Crystal  Space group  Case  Method  Remark  A_iso(¹⁷⁷Hf) [MHz]  ¹⁷⁷Hf anisotropic hyperfine parameter b (A∥ = a + 2b) [MHz]
monoclinic HfO2  P2_1/c  complex formed by a calcium-for-hafnium substitution and a niobium-for-hafnium substitution (Ca_Hf–Nb_Hf), charge 0, spin 1/2, about C1 symmetry, nucleus: Hf with 7 O at 2.04 to 2.25 Å, 3.79 Å from the atom with the most spin  DD-PBE0 on HSE06 geometries  this charge is never the stable one; the isotropic part lacks core polarization  -3.15  0.05